Calculated properties

Experimentally, SiO2 (phase not stated) has an electronic permittivity of 2.3 (square of refractive index). r2SCAN meta-GGA predicts that ideal β-cristobalite silica has an ε_elec from r2SCAN of 2.01.

r2SCAN meta-GGA gives lutetium borate (LuBO3) [P63/m] an ε_elec from r2SCAN of 3.54.

r2SCAN meta-GGA predicts that Cu2Mg11S12 [P-3m1] has an ε_elec from r2SCAN of 5.29.

r2SCAN meta-GGA predicts that BeGeAs2 [I-42d] has an ε_elec from r2SCAN of 11.13.

r2SCAN meta-GGA gives CdIn3GeN5 [C2221] an ε_elec from r2SCAN of 8.55.

r2SCAN meta-GGA gives ZnGaAlTiN4 [Pc] an ε_elec from r2SCAN of 5.92.

r2SCAN meta-GGA predicts that Ruddlesden-Popper barium orthostannate has an ε_elec from r2SCAN of 3.99.

r2SCAN meta-GGA predicts that KBeAs [P63/mmc] has an ε_elec from r2SCAN of 6.10.

r2SCAN meta-GGA gives calcium zirconate (CaZrO3) [R-3] an ε_elec from r2SCAN of 3.82.

r2SCAN meta-GGA predicts that B2F4 [P21/c] has an ε_elec from r2SCAN of 1.92.

r2SCAN meta-GGA gives Li3Zn2Be8B3O16 [P-4] an ε_elec from r2SCAN of 3.05.

r2SCAN meta-GGA gives PbHfO4 [I41/a] an ε_elec from r2SCAN of 5.91.

r2SCAN meta-GGA predicts that scandium aluminate (ScAlO3) [P63/mmc] has an ε_elec from r2SCAN of 3.76.

r2SCAN meta-GGA gives BaCuAlSi2S7 [P31] an ε_elec from r2SCAN of 5.27.

r2SCAN meta-GGA predicts that Mg4Zn4TeS7 [F-43m] has an ε_elec from r2SCAN of 4.82.

r2SCAN meta-GGA gives BiGaHf2O8 [P2] an ε_elec from r2SCAN of 4.88.

r2SCAN meta-GGA predicts that Zn8TeSe7 [F-43m] has an ε_elec from r2SCAN of 6.63.

r2SCAN meta-GGA gives LuScO3 [P63cm] an ε_elec from r2SCAN of 4.05.

r2SCAN meta-GGA predicts that Zn2GaTaN4 [I-42m] has an ε_elec from r2SCAN of 6.13.

r2SCAN meta-GGA predicts that tellurium trioxide (TeO3) [Im-3] has an ε_elec from r2SCAN of 4.42.